Calculations on intermetallic Sc4CoCu2Al (R-3m) with r²SCAN yield a ΔH_f of -0.31 eV/atom. With r²SCAN, we obtain for HoHSe (P-6m2) a conduction-band density-of-states effective mass of 0.29 m0, an effective density of states in the conduction band at 300 K of 3.8e+18 per cm³, an energy separation between the two lowest conduction bands of 1.99 eV, a m_h* of 0.24 m0, a valence band DOS mass of 0.30 m0 and a valence band effective density of states N_v at 300 K of 4.2e+18 per cm³. With r²SCAN+U, we obtain for YCu3O4 (yttrium copper oxide) (Pm-3n) a Drude plasma frequency of 1.99 eV, an rms band velocity at the Fermi level of 2.68 ×10⁵ m/s, a ρ_0λ product of 36.1 ×10⁻¹⁶ Ω m² and a spin polarization of the current of -100 %. Calculations on Cs2TcBr5F (I4mm) with r²SCAN+rVV10 yield a ΔH_f of -1.59 eV/atom. With r²SCAN+rVV10, we obtain for C24H31KN4O16 (P-1) an effective hole mass 21° away from the [110] direction of 2.0 m0, a [1−10] hole mass of 4.5 m0 and an effective mass of holes at 2° to the ab-plane normal of 38 m0. With r²SCAN+rVV10, we obtain for Sn3Bi (Immm) a ΔH_f of 0.10 eV/atom. With r²SCAN+rVV10, we obtain for Tl3Nd2DyTe6 (C2/m) a mean Bader charge on thallium atoms of 0.50 e, a mean Bader charge on neodymium atoms of 1.75 e, a mean Bader charge on dysprosium atoms of 1.77 e and a mean Bader charge on tellurium atoms of -1.12 e. With r²SCAN, we obtain for CaMgAu4Zn2 (R-3m) a width of the hyperbolic region of 0.00 eV and a mean imaginary dielectric constant ε₂ due to interband transitions at wavelengths of 800 to 2500 nm of 40. Calculations on Sr2Ca6Pt (Fm-3m) with r²SCAN yield a number of electrons in occupied 5d states per Pt atom of 9.6 and a centre of gravity of the occupied Pt 5d states with respect to the Fermi energy of -3.35 eV. Calculations on intermetallic Fe13Pt3 (Amm2) with r²SCAN yield a DOS(E_F) of 0.53 per eV per atom. With r²SCAN, we obtain for ordered Ba2.5Sr0.5Mg2 (P4/mmm) a C11 of 23.2 GPa, a C12 of 9.2 GPa, a C13 of 10.5 GPa, a C33 of 21.2 GPa, a C44 of 13.7 GPa and a C66 of 13.9 GPa. With r²SCAN, we obtain for Ba6Pd2Pt (Pnnm) a mean Bader charge on barium atoms of 0.88 e, a mean Bader charge on palladium atoms of -1.71 e and a mean Bader charge on platinum atoms of -1.83 e.